compound & space group & system & functional & magnetization M [μ_B/atom] & experimental value \\
\hline
CrRh2Pb & #139 & +2% biaxial strain in the (001) plane & DFT-r2SCAN & 0.0 & - \\
CaCoNiSi2 & I-4 & - & DFT-PBEsol & 0.0 & - \\
Sr2RuZnO6 & #87 & - & DFT-r2SCAN & 0.2 & - \\
Y4Fe2TiO10 & #139 & - & DFT-r2SCAN & 0.0 & - \\
L12 Fe3Ge & - & +3% biaxial strain in the (001) plane, other dimensions held & DFT-r2SCAN & 2.0 & unstrained Fe3Ge (cubic L1_2 (ε1), Pm-3m): saturation moment per atom = 1.65 μB (0 K) \\
MnCo4Al2Cd & #47 & on the lattice of MnCo4Al2In & mBEEF & 0.9 & - \\
Nd2Ru2Al & #71 & at 5 GPa & DFT-PBEsol & 1.2 & - \\
Gd3Co2Zn & #123 & - & HISS & 4.0 & - \\